DFT results

HSE06 + SOC predicts that AlAs0.4375Sb0.5625/GaAs0.625Sb0.375 on InP(001) has a conduction band step from AlAs₀.₄₃₇₅Sb₀.₅₆₂₅ to GaAs₀.₆₂₅Sb₀.₃₇₅ of -0.484 eV, a valence band step from GaAs₀.₆₂₅Sb₀.₃₇₅ to AlAs₀.₄₃₇₅Sb₀.₅₆₂₅ of -0.358 eV, a calculated E_g(AlAs₀.₄₃₇₅Sb₀.₅₆₂₅) of 1.480 eV and a calculated E_g(GaAs₀.₆₂₅Sb₀.₃₇₅) of 0.637 eV.

DFT-r2SCAN predicts that the crystalline WZr–a-ZrO₂ interface, with 2 interfacial O atoms per nm² (remark: a learned potential made the glass) has a work function of the metal surface exposed by separating the interface of 4.129 eV and an unrelaxed interfacial separation energy per unit area of 4.139 J m-2.

r2SCAN+rVV10 predicts that TaBO₄(100)/Rb₂Te(110) has a work of separation per unit area of 0.65 J m-2, a minimum distance across the interface d_min of 2.63 Å and a potential step due to the interface dipole of 2.43 eV.

HSE06 + SOC predicts that Al0.5Ga0.5As/Ge on Ge(110) has a valence band step from Ge to Al₀.₅Ga₀.₅As of -0.913 eV, a calculated E_g(Al₀.₅Ga₀.₅As) of 1.941 eV and a calculated E_g(Ge) of 0.716 eV.

r2SCAN+rVV10 predicts that SrSn(111)/SrTiO₃(110) has a minimum distance across the interface d_min of 2.48 Å and a potential step due to the interface dipole of -0.46 eV.

r2SCAN with HSE06 band edges predicts that the largely disordered Zr₃Ni–a-HfO₂ interface, with 2 interfacial O atoms per nm² (remark: a learned potential made the glass; doubtful) has a Schottky barrier Φ_p of 4.501 eV.

r2SCAN+rVV10 predicts that YPt₃(100)/cubic ZnS(110) has a minimum distance across the interface d_min of 2.30 Å and a potential step due to the interface dipole of 0.43 eV.

DFT-r2SCAN gives H-terminated diamond(110) covered by WC a specific interfacial energy of 3.08 J m-2.

DFT-r2SCAN predicts that the crystalline Pd₃Mo–a-Al₂O₃ interface, with 2 interfacial O atoms per nm² (remark: a learned potential made the glass) has a work function of the metal surface exposed by separating the interface of 5.492 eV and an unrelaxed interfacial separation energy per unit area of 1.942 J m-2.

r2SCAN with HSE06 band edges gives Si(100) covered by TiH₂ (remark: this method failed its lab check) a Schottky barrier Φ_n of 0.28 eV and a Schottky barrier Φ_p of 0.84 eV.

DFT-r2SCAN gives the interface between a-ZrO₂ and Ge₇Sn (remark: a learned potential made the glass; this method failed its lab check) a dielectric layer mass density of 5.262 g/cm^3 and an ε_inf (insulator) of 4.525.

DFT-r2SCAN predicts that Mg2La on ZnO(10-10) has a specific interfacial energy of -6.85 J m-2.